{"formula": "gas-phase protolysis Ru(EtCp)(dmpd) + HCOOH → Ru(EtCp)(HCOO) + Hdmpd", "case": "Hdmpd: 2,4-dimethyl-1,3-pentadiene, dmpd: 2,4-dimethylpentadienyl", "xc": "ωB97M-V//ωB97X-D3(BJ)", "remark": "this method missed its lab check on activation energies; the saddle lies below the separated products; part of the path wasn't followed, so the barrier may be higher", "enthalpic barrier at 298 K from infinitely separated reactants along the singlet reaction path [kJ mol⁻¹]": 65.1}
{"formula": "diamond cubic Si", "sg": "Fd-3m", "case": "interstitial Rh, in its lowest form at each charge", "xc": "r²SCAN", "defect relaxation volume in charge state -1 at E_F = E_VBM [Å^3]": 4.1, "relaxation volume for q = -1, E_F at the CBM [Å^3]": 7.0, "dE_f/dε_∥ ((001) biaxial strain, tension positive, charge state -1, E_F = E_VBM) [meV/%]": -32, "dE_f/dε for uniaxial stress ∥ [110] (ε > 0 in tension, q = -1, E_F = E_VBM, min. over orientations) [meV/%]": -21, "maximum strain derivative of the defect formation energy over orientations, uniaxial tension along [110], charge state -1, Fermi level at the VBM [meV/%]": -9}
{"formula": "indium gallium oxide (amorphous, 1 In per 2 Ga)", "case": "Ga atom (bonded to 4 O at 1.85 to 1.88 Å), defect-free, quenched sample 2", "xc": "r²SCAN with semicore states", "remark": "such values missed their lab check; a learned potential made the glass", "C_Q (e²qQ/h) of ⁷¹Ga [MHz]": 11.0}
{"formula": "amorphous phase of In-Ga-Zn-O with 3:1:1 cation stoichiometry", "case": "H atom (neighbours In at 1.77 Å (which has 4 O), Ga at 2.02 Å (4 O); nearest O at 2.36 and 2.60 Å) at an O vacancy holding two H (charge +1; as two H on metals; the missing O was bonded to 1 In and 3 Zn; nearest metals Zn at 2.0 Å, Zn at 2.1 Å, In at 2.2 Å, Zn at 2.8 Å and Zn at 3.3 Å)", "xc": "HSE06 on r²SCAN geometries", "remark": "a learned potential made the glass; the structure isn't a minimum in HSE06; this form is never the stable one in HSE06", "atomic s spin population ρ_s in the PAW sphere [electrons]": 0.048}
{"formula": "gas-phase reaction SiH2F2 → SiF2 + H2", "xc": "transition-state theory on CCSD(T)//PBE0-D3(BJ) with Lindemann falloff", "remark": "the same calculation in ωB97M-V missed its lab check on main-group rates", "log10 k(T, p) in s⁻¹ for T = 300 °C, p = 100 Pa, bath gas N2": -19.1}
{"formula": "rhombohedral nickelous bromide (NiBr2)", "sg": "R-3m", "xc": "optB88-vdW//rev-vdW-DF2", "remark": "not checked against measurements; open d shells are described poorly without a U", "harmonic ΔG of formation from Ni(s) + Br2(g) at 200 °C and 1 bar Br2 [eV per atom]": -0.404, "harmonic ΔG of formation from Ni(s) + Br2(g) at 300 °C and 1 bar Br2 [eV per atom]": -0.352, "harmonic ΔG of formation from Ni(s) + Br2(g) at 400 °C and 1 bar Br2 [eV per atom]": -0.301}
{"formula": "Cl at the 52.2° Σ75 (3 -4 0)/(2 -11 10) asymmetric GB in bcc Mo", "case": "lowest arrangement found, 1.34 solute atoms per nm²", "xc": "GGA-PBEsol", "remark": "not checked against measurements; the solute changed the boundary's structure; a lower structure may exist", "E_seg relative to the most stable site in bulk Mo, averaged per solute atom (negative if bound) [eV]": -2.58}
{"formula": "In2O3 with an amorphous structure", "case": "O atom (bonded to 4 In; 3.43 Å from the defect) at an O vacancy (charge 0; the missing O was bonded to 3 In; nearest metals In at 1.7 Å, In at 2.1 Å, In at 2.3 Å, In at 3.3 Å and In at 4.0 Å)", "xc": "HSE06 on r²SCAN geometries", "remark": "such values missed their lab check; a learned potential made the glass; the structure isn't a minimum in HSE06; it may ionize in a larger cell; the sign means little, as η is near 1", "¹⁷O quadrupolar coupling constant C_Q [MHz]": 1.19}